Calculated properties

* W(N(CH3)2)2 adsorbed on W(110): optB88-vdW//rev-vdW-DF2 (remark: the same calculation in rev-vdW-DF2 missed its lab check) energy of formation from W(s), CH4(g), NH3(g) and H2(g) 1.33 eV
* cyclo[CCHCHCHCH] adsorbed on Rh(111) precovered with 3.0 I per nm², surface cell area 1.01 nm²: r2SCAN+rVV10//rev-vdW-DF2 (remark: the same calculation in rev-vdW-DF2 missed its lab check on clean surfaces; the slab's lower magnetic state isn't used) reaction energy of formation from gaseous CH4 and gaseous H2 5.44 eV, change in adsorbate binding energy from the clean surface (positive = weakened, negative = strengthened) 0.13 eV
* interstitial O in amorphous In-Ga-Zn oxide (In:Ga:Zn = 1:3:2), at a site where it rests at charge 0 as a peroxide ion, with O bonded to Ga at 1.87 Å, Zn at 2.06 Å, Zn at 2.44 Å, and O bonded to Zn at 1.94 Å, Zn at 1.99 Å, Fermi level at the conduction band minimum, against ½O2: HSE06 hybrid DFT (remark: a learned potential made the glass; not checked against measurements, and a related check on crystals missed; one site in one model) defect formation energy, q = 0 1.08 eV, defect formation energy, q = -2 -1.08 eV
* N_O in amorphous In-Ga-Zn-O (In:Ga:Zn = 1:1:2), in place of an O atom that was bonded to Ga at 1.86 and 1.88 Å and Zn at 1.99 Å, Fermi level at the bottom of the conduction band, with 1/2 N2 and 1/2 O2 as references: r2SCAN meta-GGA (remark: a learned potential made the glass; not checked against measurements, and a related check on crystals missed; a single hole may be bound too weakly; one site in one model) defect formation energy, q = 0 4.40 eV
* SiHCH3 on the Si-terminated (111) surface of CoSi2: optB88-vdW//rev-vdW-DF2 (remark: the same calculation in rev-vdW-DF2 missed its lab check) ΔE_form with CH4, SiH4 and H2 gases as the energy reference -0.57 eV
* CH3CH2O(ad) on a Ru(0001) slab preloaded with 1.9 C5H4Et groups per nm², surface cell area 1.59 nm²: RPBE//rev-vdW-DF2 (remark: the same calculation in rev-vdW-DF2 missed its lab check on clean surfaces) ΔE_form with CH4, H2O and H2 gases as the energy reference 2.08 eV
* monatomic hydrogen adsorbed on the Si-terminated (112) facet of tetragonal-phase MoSi2 after adsorption of 12.1 oxygen atoms per square nanometer, surface cell area 1.24 nm²: rev-vdW-DF2 (remark: this method missed its lab check on clean surfaces; the surface itself rearranges; the layer has a lower arrangement that the search missed; may include a further rebuilding of the surface) formation energy E_f with respect to gaseous H2 -0.36 eV, change in adsorbate binding energy from the clean surface (positive = weakened, negative = strengthened) 0.16 eV
* Cl_O in low-density a-InGaZnO4 (5.53 g/cm³), n-type limit (EF at the CBM), ½Cl2 and ½O2 reservoirs, O site with pre-defect bonds to In of 2.14, 2.18, 2.25 and 2.26 Å: HSE06 (relaxed in HSE06) (remark: a learned potential made the glass; not checked against measurements; one site in one model; the ion has left its site, so it's more like an interstitial near a neutral vacancy) defect formation energy, q = -1 1.61 eV
* Cl on O's site in amorphous Ga2O3, at an O site originally bonded to Ga at 1.83 Å, Ga at 1.91 Å, Ga at 1.92 Å, Fermi level at the conduction band minimum, against ½Cl2 and ½O2: HSE06 hybrid DFT (remark: a learned potential made the glass; not checked against measurements; one site in one model; the ion has left its site, so it's more like an interstitial near a neutral vacancy) defect formation energy, q = -1 3.21 eV
* near-interface V_N in a SiO2/Si3N4 stack, 1.1 Å into a-Si3N4 from interface 2, 3 Si neighbors, EF = E_VBM(a-Si3N4), N2 molecule reference: r2SCAN meta-GGA (remark: one site in one model; the defect moves or rebonds away from this site; not checked against measurements) formation energy (q = +1) 1.64 eV, formation energy (q = 0) 3.26 eV, formation energy (q = -1) 5.40 eV
* SiH2I on Cp-covered NiSi(111) (mixed Ni/Si termination, initially 1.9 Cp ligands per nm²), surface cell area 1.54 nm²: rev-vdW-DF2 (remark: this method missed its lab check on clean surfaces) ΔE_form with SiH4, HI and H2 gases as the energy reference -1.90 eV
* N_O in amorphous In-Ga-Zn-O (In:Ga:Zn = 2:1:2), O position with an original first shell of Ga at 1.80 Å, Zn at 1.96 Å and In at 2.10 Å, EC − EF = 0, w.r.t. ½N2 and ½O2: HISS (remark: a learned potential made the glass; not checked against measurements, and a related check on crystals missed; one site in one model) defect formation energy, q = +1 6.54 eV, defect formation energy, q = -1 4.08 eV
* O2 molecule at an interstitial site in amorphous InGaZnO with an In:Ga:Zn ratio of 1:3:6, void-adjacent site where it sits as triplet O2 in charge state 0, neither O bonded to a metal, EF at the CBM, relative to O2 gas: HSE06 hybrid DFT (remark: a learned potential made the glass; not checked against measurements, and a related check on crystals missed; without dispersion; one site in one model) defect formation energy, q = 0 1.33 eV, defect formation energy, q = -1 0.23 eV
* O vacancy near the interface of HfO2/SiO2 on the Si(110) substrate, 0.9 Å into the amorphous HfO2 from interface 2, the first interface of SiO2 with HfO2, at a site bonded to 3 Hf, Fermi level at the VBM of Si, against O2 molecules: r2SCAN meta-GGA (remark: one site in one model; a lower structure may be missing; not checked against measurements) formation energy (q = +2) 5.71 eV
* IrCp adsorbed on Ir(111): r2SCAN+rVV10//rev-vdW-DF2 (remark: the same calculation in rev-vdW-DF2 missed its lab check) E_f [reference phases: Ir(s), CH4(g), H2(g)] 5.41 eV
* substitutional chlorine impurity (Cl_O) in an amorphous oxide of In and Ga in the atomic ratio 1:2, for EF at the conduction band minimum and ½Cl2 and ½O2 reservoirs, at the oxygen site formerly bound to gallium at 1.87, 1.88 and 2.04 Å: r2SCAN meta-GGA (remark: a learned potential made the glass; not checked against measurements; one site in one model) defect formation energy, q = +1 2.17 eV, defect formation energy, q = -1 3.98 eV
* O at an interstitial site in amorphous Ga-Zn oxide (Ga:Zn = 2:1 at. ratio), εF at the CBM, chemical potential from ½O2, site with a peroxo group for q = 0, binding Ga (1.89 Å) and Zn (2.22 Å) through one O, Ga (1.86 Å) and Zn (2.05 Å) through the other: HISS (remark: a learned potential made the glass; not checked against measurements, and a related check on crystals missed; one site in one model) defect formation energy, q = 0 1.01 eV, defect formation energy, q = -2 -3.01 eV
* N on O's site in amorphous In-Ga-Zn oxide (In:Ga:Zn = 3:1:2), at an O site originally bonded to Ga at 1.95 Å, In at 2.08 Å, In at 2.19 Å, In at 2.27 Å, Fermi level at the conduction band minimum, against ½N2 and ½O2: HSE06 (relaxed in HSE06) (remark: a learned potential made the glass; not checked against measurements, and a related check on crystals missed; one site in one model) defect formation energy, q = +1 4.75 eV, defect formation energy, q = 0 4.59 eV, defect formation energy, q = -1 3.51 eV
* TiN adsorbed on N/Ti-terminated TiN(100): optB88-vdW//rev-vdW-DF2 (remark: the same calculation in rev-vdW-DF2 missed its lab check) E_f [reference phases: Ti(s), NH3(g), H2(g)] 0.85 eV
* SiH2OC(CH3)(CHC(CH3)(O))(ads) on PtSi(011) with Si surface termination (axis convention b < a < c): rev-vdW-DF2 (remark: this method missed its lab check; some starts fell apart, so it may be short-lived) energy of formation from CH4(g), H2O(g), SiH4(g) and H2(g) 2.37 eV
* CH3CH(CH2)CH3 adsorbed on the Al-terminated (110) surface of γ-TiAl: rev-vdW-DF2 (remark: this method missed its lab check) reaction energy of formation from gaseous CH4 and gaseous H2 2.36 eV
* an interstitial O2 molecule in amorphous In-Ga oxide (In:Ga = 3:1), at a site beside a void where it rests at charge 0 as a triplet O2 molecule, with O bonded to In at 2.64 Å, and O bonded to no metal, Fermi level at the conduction band minimum, against O2 gas: HSE06 (relaxed in HSE06) (remark: a learned potential made the glass; not checked against measurements, and a related check on crystals missed; without dispersion; one site in one model) defect formation energy, q = 0 1.71 eV, defect formation energy, q = -1 1.15 eV, defect formation energy, q = -2 0.96 eV
* interstitial Cl in amorphous In-Ga-Zn oxide (In:Ga:Zn = 2:1:1), mean over sites, Fermi level at the conduction band minimum, against ½Cl2: HISS (remark: a learned potential made the glass; not checked against measurements) defect formation energy, q = -1 -1.23 eV
* substitutional fluorine impurity (F_O) in an amorphous oxide of In and Zn in the atomic ratio 1:1, on the oxygen site formerly bound to zinc at 1.95 and 2.08 Å and to indium at 2.07 and 2.14 Å, Fermi energy at the conduction band edge, with respect to ½F2 and ½O2: DD-PBE0 (remark: a learned potential made the glass; not checked against measurements; one site in one model; the ion has left its site, so it's more like an interstitial near a neutral vacancy) defect formation energy, q = -1 1.33 eV
* TaHCp adsorbed on N-terminated ε-TaN(10-11): optB88-vdW//rev-vdW-DF2 (remark: the same calculation in rev-vdW-DF2 missed its lab check) E_f [reference phases: Ta(s), CH4(g), H2(g)] 2.98 eV
* Al(Me-amd)Cl adsorbed on Al/Ni-terminated NiAl(110), Me-amd: N,N'-dimethylacetamidinate: RPBE//rev-vdW-DF2 (remark: the same calculation in rev-vdW-DF2 missed its lab check) formation energy w.r.t. Al(s) + CH4(g) + NH3(g) + HCl(g) + H2(g) 2.90 eV
* O_i in the interfacial region of SiO2 on Si(110), 0.3 Å into the Si from interface 1, bonded to 3 Si at charge +2, bonded to 2 Si at charge 0, Fermi level at the VBM of Si, against O2 molecules: HISS (remark: one site in one model; its depth differs with its charge; not checked against measurements) formation energy (q = +2) -3.14 eV, formation energy (q = +1) -2.90 eV
* N_O in amorphous In-Ga-Zn-O (In:Ga:Zn = 2:1:3), O site with d(O–Ga) = 1.86 Å, d(O–Zn) = 1.99, 2.07 Å and d(O–In) = 2.24 Å in the defect-free cell, εF at CBM, μ = ½E(N2) and ½E(O2): r2SCAN meta-GGA (remark: a learned potential made the glass; not checked against measurements, and a related check on crystals missed; a single hole may be bound too weakly; one site in one model) defect formation energy, q = 0 4.65 eV
* Co(CH2CHCH)/Co(0001): r2SCAN+rVV10//rev-vdW-DF2 (remark: the same calculation in rev-vdW-DF2 missed its lab check) E_f [reference phases: Co(s), CH4(g), H2(g)] 3.66 eV
* Pt(CH3)(CO)/Pt(111): r2SCAN+rVV10//rev-vdW-DF2 (remark: the same calculation in rev-vdW-DF2 missed its lab check) energy of formation from Pt(s), CH4(g), H2O(g) and H2(g) 2.00 eV
* CHCCHC(ads) on IrAl(110) with Al/Ir termination: rev-vdW-DF2 (remark: this method missed its lab check) reaction energy of formation from gaseous CH4 and gaseous H2 5.51 eV
* an O vacancy near the interface of amorphous ZrO2 on amorphous SiO2, 2.7 Å into the amorphous ZrO2 from interface 1, at a site bonded to 3 Zr, Fermi level at the VBM of amorphous ZrO2, against O2 molecules: r2SCAN meta-GGA (remark: one site in one model; includes a wider rearrangement of the stack; not converged with the cell's size; not checked against measurements) formation energy (q = +1) 1.79 eV, formation energy (q = 0) 5.68 eV